Compound	Symmetry	Case	lab value	Method	Calculated energy gap [eV]
HfCo₃B₂	#191	with the lattice vectors of VCo₃B₂	-	HSE06 hybrid DFT	0.00
CsAuS₂O₈	#2	-	-	GW (G₀W₀@HSE06)	5.51
delta′-NbN	P63/mmc	+2.25% shear strain between [0001] and [1-100]	unstrained NbN (phase not stated): band gap 0 eV (a metal, no gap)	HSE06 hybrid DFT	0.00
Cd₃MgZn₂Se₅Te	#8	-	-	HSE06 hybrid DFT	1.86
Ca₂Ni₂Cu	#71	-	-	HSE06 hybrid DFT	0.00
Sc₇P₃	#186	-	-	HSE06 hybrid DFT	0.00
Ag₂CuSiO₄	#82	-	-	DFT-LDA	0.00
CuAl4MnSe8	R3m	-	-	r2SCAN+rVV10	0.00